Calculated properties

According to DFT (r2SCAN), substitutional Mg on the Ga site at the Sb-core 30° Shockley partial in Ga1 Sb1 [No. 216] (Burgers vector 1/6⟨112⟩, line along ⟨110⟩, glide plane (111), core structure: glide set, with its core atoms paired along the line, one defect per 17.3 Å of line) has a nearest-neighbor distance of Mg at the dislocation core, charge state -1 of 2.77 Å, a Löwdin charge on Mg at the dislocation core in charge state -1 of 1.35 e, a distance from the dislocation core center to the most stable site, q = -1 of 2.4 Å and an excess Voronoi volume, in the undecorated dislocation core, of the lowest-energy site for defect charge -1 of 7.0 %.